First-principles data

La2Pt2Mg (Immm) | SevenNet-0 (machine-learned potential) (remark: doubtful: it relaxed to a cell whose proportions differ from the given one's by over 8%) | average volume per atom: 24.5 Å^3/atom
In3Zn (Pm-3m) | r²SCAN | average volume per atom: 23.3 Å^3/atom
TaRuN (P4/nmm) | DFT-LDA | average volume per atom: 11.6 Å^3/atom
Zn₃Cd₂S₂Te₃ (R3m, rhombohedral), (0001) in-plane biaxial strain of +1.6% | N12 | average volume per atom: 27.4 Å^3/atom
GaAlTa₄ (I422, tetragonal) | rev-vdW-DF2 | average volume per atom: 17.0 Å^3/atom
Zn₄SSe₃ (I4̄2m, tetragonal) | Stillinger-Weber (force field) | average volume per atom: 22.1 Å^3/atom
NbVCN (P4/nmm, tetragonal) | BEEF-vdW | average volume per atom: 10.1 Å^3/atom
AgZnSc₂ (Fm3̄m, cubic) | PET-OMat-S (machine-learned potential) | average volume per atom: 19.6 Å^3/atom